DFT results

crystal; case; theory; remark; Arrhenius desorption energy E_des of the gaseous product, T = 250 °C [eV]; log10 k_des (k_des in s⁻¹) for the gaseous product at 250 °C
methylated amorphous SiO2 as a model for SiOCH, with 2.8 Si–CH3 nm⁻² and 1.4 OH nm⁻²; reaction OH* + BuPO3H2 → O2P(OH)Bu* + H2O (BuPO3H2 = butylphosphonic acid), lateral cell area 1.45 nm², under 10 Pa of gas; transition-state theory on rev-vdW-DF2//r²SCAN+rVV10; "not checked against measurements; one patch of a glass that a learned potential made; the slab may have a lower form"; 0.34; 11.9